Computed values

| Compound | Space group | Method | net spin moment [μB per atom] |
|---|---|---|---|
| BiPbO₂I₂ | P4/mmm | r2SCAN+rVV10 | 0.00 |